compound, system, method, remark, result
zero-bias junction of FE ZrO2(001) (Pca2_1) with Mo-terminated MoN(0001) on both sides, "8 cation planes thick, NiAs-type MoN strained to fit the film, abrupt single-domain model, polarization counted from cubic fluorite", r²SCAN+rVV10, not checked against measurements; the electrode is strained by up to 7.6%, out-of-plane electric field in the film (negative if it opposes the polarization) 5.2 MV/cm
interstitial F at the coincidence interface of B20 CoSi(001) with Ti(0001), "one solute atom per 1.15 nm², matched at 6:15 surface cells, rotated by 0°, Ti strained by 3.4% and -0.5%", DFT (PBEsol), "the same calculation in r2SCAN missed its lab check; an idealized interface, with no sites tried inside the Ti; the partner has distorted; a lower, rearranged form isn't counted; the interface was relaxed in a higher electronic state; the conductor would break within itself first", Rice-Wang change in the work of separation per solute atom (negative if embrittling) (solute on the CoSi fracture surface) -0.31 eV